Computed values

| Formula | Symmetry | Method | Result | observed |
|---|---|---|---|---|
| Cr2SbO6 | P42/mnm, No. 136 | r2SCAN+U | density 5.75 g/cm³; energy above competing phases 8 meV/atom; states at Fermi level 0.25 per eV per atom | - |
| barium iridium hydride Ba2IrH5 | I4mm, No. 107 | r2SCAN | density 5.98 g/cm³; cohesive energy 3.53 eV/atom | - |
| spinel Ni3O4 | - | r2SCAN | density 5.98 g/cm³; cohesive energy 4.74 eV/atom; states at Fermi level 0.448 per eV per atom | - |
| aluminum phosphide (AlP) | Cmc21, No. 36 | r2SCAN | density 2.17 g/cm³; energy above competing phases 118 meV/atom; cohesive energy 4.12 eV/atom | AlP (cubic, F-43m): density 2.4 g/cm³ (300 K); AlP (zincblende, F-43m): cohesive energy 198 kcal/mol |
| Cs2BaS2 | R-3m | r2SCAN+rVV10 | density 3.90 g/cm³; energy above competing phases 129 meV/atom; cohesive energy 3.60 eV/atom | - |
| cesium rubidium cobalt fluoride Cs2RbCoF6 | Fm-3m, No. 225 | r2SCAN | density 4.72 g/cm³; energy above competing phases -29 meV/atom; cohesive energy 3.98 eV/atom | - |
| aluminum rhodium oxide Al3RhO6 | R-3, No. 148 | r2SCAN+rVV10 | density 5.16 g/cm³; energy above competing phases 57 meV/atom; cohesive energy 6.12 eV/atom | - |
| Li3FeSe2I2 | Pmc21 | r2SCAN+rVV10 | density 3.81 g/cm³; energy above competing phases 31 meV/atom; cohesive energy 3.30 eV/atom | - |
| Fe6GaGe | P4/mmm | r2SCAN | density 8.18 g/cm³; energy above competing phases -1 meV/atom; cohesive energy 4.44 eV/atom; states at Fermi level 0.45 per eV per atom | - |
| lithium copper iron telluride LiCuFe2Te4 | I-42m, No. 121 | r2SCAN+rVV10 | density 5.32 g/cm³; energy above competing phases 100 meV/atom; cohesive energy 3.42 eV/atom | - |
| Rb2Zn3GeSb4 | C222, No. 21 | r2SCAN+rVV10 | density 5.26 g/cm³; energy above competing phases 50 meV/atom; cohesive energy 2.46 eV/atom; states at Fermi level 0.32 per eV per atom | - |
| manganese vanadium chloride Mn2VCl6 | P-31m, No. 162 | r2SCAN+U+rVV10 | density 3.21 g/cm³ | - |